Calculations on tetragonal ScHfSn (space group P4/nmm, tetragonal) with DFT-r2SCAN yield a net magnetic moment of 0.00 μB per atom.
With r2SCAN+rVV10, we obtain for CsZn5GaS7 (space group Pmn21) a net magnetic moment of 0.00 μB per atom.
Calculations on Ba6Mg2MnHfMo2O18 (space group Immm) with r2SCAN+U yield a net magnetic moment of 0.00 μB per atom.
With r2SCAN+rVV10, we obtain for monoclinic TbCuS2 (space group P21/c, monoclinic) (remark: 4f moments left out) a net magnetic moment of 0.00 μB per atom.
With DFT-r2SCAN, we obtain for LaSmYMgO5Cl (space group P21/c) (remark: 4f moments left out) a net magnetic moment of 0.00 μB per atom.
With DFT-r2SCAN, we obtain for TbVSi (space group P4/nmm) (remark: 4f moments left out) a net magnetic moment of 0.20 μB per atom.
With DFT-r2SCAN, we obtain for Ti2MnCu2Zn2 (space group I4/mmm) (remark: the magnetic order is undecided) a net magnetic moment of 0.00 μB per atom.
Calculations on orthorhombic ZnTiO3 (space group Imma, orthorhombic) with r2SCAN+U yield a net magnetic moment of 0.00 μB per atom.
Calculations on rhombohedral Ba7Co2Ta3Nb2O21 (space group R-3m, rhombohedral) with DFT-r2SCAN yield a net magnetic moment of 0.03 μB per atom.
Calculations on BaTb2Ir6 (space group P-3m1) with DFT-r2SCAN (remark: 4f moments left out) yield a net magnetic moment of 0.00 μB per atom.
With r2SCAN+rVV10, we obtain for Nb4Sn2C3 (space group P-3m1) a net magnetic moment of 0.00 μB per atom.
With DFT-r2SCAN, we obtain for trigonal Hf2Zr5TlC6Bi (space group P3m1, trigonal) a net magnetic moment of 0.00 μB per atom.
Calculations on Li2B3C3 (space group P63/mcm) with DFT-r2SCAN yield a net magnetic moment of 0.00 μB per atom.
With r2SCAN+U, we obtain for rhombohedral CdAlO2 (space group R-3m, rhombohedral) a net magnetic moment of 0.00 μB per atom.
With r2SCAN+rVV10, we obtain for rhombohedral Cd3SnSF6 (space group R3m, rhombohedral) a net magnetic moment of 0.00 μB per atom.
With r2SCANh, we obtain for tetragonal Mg11As4Se5 (space group I-4m2, tetragonal) a net magnetic moment of 0.00 μB per atom.
With DFT-r2SCAN, we obtain for TiV4O12 (space group R-3) a net magnetic moment of 0.00 μB per atom.
Calculations on cubic La2Pd6Be (space group Fm-3m, cubic) with DFT-r2SCAN yield a net magnetic moment of 0.00 μB per atom.
With DFT-r2SCAN, we obtain for orthorhombic ScPt5 (space group Cmmm, orthorhombic) a net magnetic moment of 0.00 μB per atom.
Calculations on Rb8Na2LiInAl4F24 (space group P4/mmm) with DFT-r2SCAN yield a net magnetic moment of 0.00 μB per atom.
With r2SCAN+U+rVV10, we obtain for monoclinic Na2Cu(SO4)2 (space group C2/m, monoclinic) a net magnetic moment of 0.00 μB per atom.
With DFT-PBEsol, we obtain for orthorhombic SrGeN2 (space group P212121, orthorhombic) a net magnetic moment of 0.00 μB per atom.
Calculations on cubic Sr8CuCoFe6O24 (space group Pm-3m, cubic) with DFT-r2SCAN yield a net magnetic moment of 0.60 μB per atom.
Calculations on tetragonal La4Cu4O4SeS3 (space group P4mm, tetragonal) with DFT-r2SCAN yield a net magnetic moment of 0.00 μB per atom.